First-principles data

the reaction MoH2Cp2* → MoHCp2* + H* on Mo(110) precovered with 4.6 H per nm² (1.75 nm² cell) was studied in r2SCAN+rVV10//rev-vdW-DF2 (remark: the same calculation in rev-vdW-DF2 missed its lab check on clean surfaces' barriers; an adsorbate's ring lies on the surface, and has nearly left its metal), where its activation barrier relative to the adsorbed reactant equals 0.14 eV.

The ligand transfer F* + SnCl2 → Cl* + SnFCl, which hands Cl to a top Hf atom (originally bonded to 5 F and 3 O) on F-covered monoclinic HfO$_2$($\bar{1}$11), 18.3 F atoms/nm² (1.31 nm² cell) was studied in rev-vdW-DF2//r2SCAN+rVV10 (remark: r2SCAN+rVV10 missed its lab check on barriers; a lower path may exist; the barrier may be largely the molecule's release from another site; the products lie above the transition state; the saddle covers only part of the step; the starting site has a lower form; the surface is metastable, as it has a lower form), where its energy barrier from the adsorbed state equals 0.82 eV and its apparent activation barrier relative to the separated reactants equals -0.04 eV.

The aluminum–titanium complex (AlSi–TiSi) in beta-Si$_3$N$_4$ (P6$_3$/m) (charge 0, spin 1/2, about C1 symmetry, nucleus: Ti with 4 N at 1.83 to 1.89 Å, part of the defect, 4.48 Å from the atom with the most spin) was studied in hybrid DFT (HSE06) (remark: transition-metal guests' couplings missed their lab check), where its ⁴⁷Ti Fermi contact term a$_{iso}$ equals 0.06 MHz and its ⁴⁷Ti anisotropic hyperfine coupling b (A∥ = a + 2b) equals -0.04 MHz.

Within r2SCAN ΔSCF on r2SCAN+rVV10 geometries, a C atom (in a molecule with no bond to the surface; bonded to 3 H and C) of intact adsorbed BuPO3H2 on α-cristobalite SiO$_2$(101) slab terminated by 2.4 Me3SiO and 2.4 OH groups per nm² of surface (coverage 0.61 per nm²) (remark: not checked against measurements; one of several forms of this termination) is found to have a core-level C 1s binding-energy shift (relative to C bonded to 3 H and C in gaseous BuPO3H2) of -0.55 eV, an initial-state part of the C 1s shift (relative to C bonded to 3 H and C in gaseous BuPO3H2) of 0.06 eV and a final-state (screening) part of the C 1s shift (relative to C bonded to 3 H and C in gaseous BuPO3H2) of -0.61 eV.

Within r2SCAN ΔSCF on r2SCAN+rVV10 geometries, an F atom (bonded to C; F-C 1.35 Å; one of 3 alike) of intact adsorbed hexafluoroacetylacetone (enol) on bare TiSi$_2$ (001) substrate (C54 phase) (coverage 0.64 per nm²) (remark: not checked against measurements; the thin slab distorts; the surface is metastable, as it has a lower form) is found to have a core-level F 1s binding-energy shift (relative to F bonded to C in gaseous Hhfac, F-C 1.35 Å, after adding the adsorbate-free surface's work function) of -2.51 eV, an initial-state part of the F 1s shift (relative to F bonded to C in gaseous Hhfac, F-C 1.35 Å, after adding the adsorbate-free surface's work function) of -0.67 eV and a final-state (screening) part of the F 1s shift (relative to F bonded to C in gaseous Hhfac, F-C 1.35 Å, after adding the adsorbate-free surface's work function) of -1.84 eV.

Gold in an interstitial position (Au$_{i}$) in wurtzite GaN (P6$_3$mc) (charge 0, spin 1/2, about C1 symmetry, nucleus: Ga with 4 N at 1.93 to 1.96 Å, 3.46 Å from the atom with the most spin) was studied in r2SCAN on HSE06 geometries (remark: the isotropic part lacks core polarization; in a test radical the isotropic part was over 25% off the all-electron value), where its ⁶⁹Ga isotropic hyperfine coupling equals 105 MHz and its axial hyperfine coupling constant b of ⁶⁹Ga (with A∥ = a + 2b) equals 4.46 MHz.

Within hybrid DFT (HSE06), Fe on Ge's site in rutile GeO2 (P42/mnm) (net spin 4 μB at charge 0 and 5 μB at charge -1, in a metastable form at charge 0) is found to have a total mass-weighted distortion ΔQ (0/-1) of 1.24 amu^½ Å and a max. atomic displacement, 0/-1 of 0.10 Å.

Within rev-vdW-DF2, Si/RuO$_2$(110) (single adatom, bare surface) (remark: not checked against measurements) is found to have an adsorption energy relative to the free atom (negative = bound) of -5.598 eV.

an MFM capacitor at V = 0 (film: Pca21 Hf$_{0.5}$Zr$_{0.5}$O$_2$ (001), both electrodes: TiN (111) with Ti termination) (8 cation planes thick, ordered alloy, rock-salt TiN strained to fit the film, abrupt single-domain model, polarization counted from cubic fluorite, with Mo in place of the metal of the electrode's first plane at its top interface, at the bottom electrode) was studied in PBEsol on r2SCAN+rVV10 geometries (remark: the same calculation in r2SCAN+rVV10 missed its lab check; includes any change in the interface's bonding), where its change in electron Schottky barrier height on polarization reversal (P away from minus toward the electrode) equals 0.49 eV.

Within hybrid DFT (HSE06), a strontium-on-indium substitution (SrIn) in bixbyite In$_2$O$_3$ (Ia$\bar{3}$) (on the 8a site with 6 O neighbours at a mean 2.18 Å) (remark: the host's gap may be too narrow; not checked against measurements) is found to have an ε(+/−) − E$_v$ of 0.90 eV and an E$_c$ − ε(+/−) of 1.70 eV.

Within r2SCAN+rVV10, the band of the Zr-O stretch of O bonded to Hf and Zr (mixed with the antisymmetric Zr-O stretch of O bonded to Hf and three Zr; one mode per cell) at the reacting site before the step O-H* + O-HfCl3* → (O)2HfCl2* + HCl (earlier: HfCl4 binds at O-H and loses Cl as HCl) on ($\bar{1}$11) facet of monoclinic ZrO$_2$ hydroxylated to 4.5 bridging OH sites per nm² (1.3 nm² cell) is found to have an average length of the bonds undergoing the stretching vibration of 2.011 Å and an interatomic force constant along the bond axis, from the Cartesian Hessian of 10.9 eV/Å².

An O atom (bonded to 2 Hf at 1.91 to 1.99 Å with an angle of 122°; 2.2 Å from the defect's centre; 2.3 Å into the amorphous HfO2 from the electrode's outer plane) at a Ti vacancy (in the electrode's outer plane) in a stack of amorphous HfO$_2$ film with Ti$_3$AlC(001) top and bottom electrodes was studied in LAK ΔSCF on r2SCAN geometries (remark: atoms' shifts narrowly missed their lab check; one small model of the interface; the stack's own moments are left out; the shift's zero is unsure by a few tenths of an eV), where its O 1s CLS vs. the mean BE 3–5.5 Å from the metal in defect-free a-HfO$_2$ equals -0.54 eV.

the reaction Rh(hfac)(CO)2* → Rh(hfac)(CO)* + CO* on Rh(211) precovered with 5.6 CH3 per nm² (1.78 nm² cell, hfac: hexafluoroacetylacetonate) was studied in RPBE//rev-vdW-DF2, where its TS energy vs. gas-phase reactant equals 2.54 eV and its ΔΔE_TS (covered − clean, each vs. gas phase) equals 3.45 eV.

the entrance-channel complex of the gas-phase Al(CH$_3$O)$_2$Cl + CH$_3$OH → Al(CH$_3$O)$_3$ + HCl protolysis (singlet) was studied in ωB97M-V//ωB97X-D3(BJ) (remark: not checked against measurements), where its enthalpy relative to the separated reactants at 298 K equals -111.0 kJ/mol.

a Si dangling bond (backed by three C) with added SH near the interface of Al2O3 on 4H-SiC(0001) (0.9 Å into the 4H-SiC from interface 1, the Si face, (0001), of 4H-SiC against Al2O3) was studied in HISS (remark: one site in one model; the site was built around H, so may be tight; a lower structure may be missing; the passivant also bonds to other atoms; a nearby site is lower; a lower state of another sort isn't counted; its depth differs with its charge; not checked against measurements), where its passivation reaction energy (negative if exothermic) exchanging atoms with orthorhombic S8 and H2 molecules (Fermi level at mid-gap of 4H-SiC) equals -0.02 eV and its energy of passivation by H$_2$S with release of 1/2 H$_2$ (exothermic if negative), Fermi level at mid-gap of 4H-SiC equals 0.48 eV.

Within RPBE ΔSCF on r2SCAN+rVV10 geometries, an N atom (bonded to 2 C and Hf; one of 2 alike) of intact adsorbed Hf(NMe2)4 on pristine (010) facet of Pnma NiSi (smallest lattice constant b) (coverage 0.44 per nm²) (remark: its lab check passed, but had no case like this; the thin slab distorts; the surface is metastable, as it has a lower form; partly dissociated, with a bond stretched by over 18%) is found to have an E$_B$(N 1s) (E$_F$ = 0, calibrated to one experimental line) of 398.06 eV.